Simulation summary

Within HISS, an O vacancy with added H and F near the interface of amorphous Al2O3 on amorphous InGaZnO4 (0.2 Å into the amorphous InGaZnO4 from interface 1) (remark: one site in one model; a lower structure may be missing; not checked against measurements) is found to have a binding energy (positive if bound) relative to a free H atom and a free F atom (charge +2 before and after) of 8.01 eV, a binding energy (positive if bound) relative to a free H atom and a free F atom (Fermi level at the VBM of amorphous InGaZnO4) of 8.01 eV and a binding energy (positive if bound) relative to a free H atom and a free F atom (Fermi level at mid-gap of amorphous InGaZnO4) of 8.01 eV.
Within HISS, the oxygen vacancy with added hydrogen and fluorine near the interface between amorphous SiO₂ and amorphous InGaZnO₄ (model 2) (within non-crystalline InGaZnO₄, 0.5 Å from interface no. 1) (remark: one site in one model; includes a wider rearrangement of the stack; a lower structure may be missing; not checked against measurements) is found to have a binding energy (positive if bound) relative to a free H atom and a free F atom (charge +2 before and after) of 8.37 eV, a binding energy (positive if bound) relative to a free H atom and a free F atom (Fermi level at the VBM of amorphous InGaZnO4) of 8.37 eV and a binding energy (positive if bound) relative to a free H atom and a free F atom (Fermi level at mid-gap of amorphous InGaZnO4) of 8.37 eV.
a vacant O site with H and F introduced, near the interface of amorphous Al₂O₃ on amorphous In₃GaZn₂O₈ (within non-crystalline Al₂O₃, 0.4 Å from interface no. 1) was studied in DFT (r2SCAN) (remark: one site in one model; a lower structure may be missing; not checked against measurements), where its binding energy (positive if bound) relative to a free H atom and a free F atom (charge +2 before and after) equals 7.81 eV, its binding energy (positive if bound) relative to a free H atom and a free F atom (Fermi level at the VBM of amorphous In3GaZn2O8) equals 7.81 eV, its binding energy (positive if bound) relative to a free H atom and a free F atom (Fermi level at mid-gap of amorphous In3GaZn2O8) equals 7.81 eV and its binding energy (positive if bound) relative to a free H atom and a free F atom (Fermi level at the CBM of amorphous In3GaZn2O8) equals 7.81 eV.
a vacant O site with H and F introduced, near the interface of amorphous HfO₂ on amorphous InGa₃Zn₂O₈ (within non-crystalline HfO₂, 0.2 Å from interface no. 1) was studied in hybrid DFT (HSE06) (remark: one site in one model; includes a wider rearrangement of the stack; a lower structure may be missing; not checked against measurements), where its binding energy (positive if bound) relative to a free H atom and a free F atom (charge +2 before and after) equals 7.27 eV, its binding energy (positive if bound) relative to a free H atom and a free F atom (Fermi level at the VBM of amorphous InGa3Zn2O8) equals 7.27 eV, its binding energy (positive if bound) relative to a free H atom and a free F atom (Fermi level at mid-gap of amorphous InGa3Zn2O8) equals 7.27 eV and its binding energy (positive if bound) relative to a free H atom and a free F atom (Fermi level at the CBM of amorphous InGa3Zn2O8) equals 7.27 eV.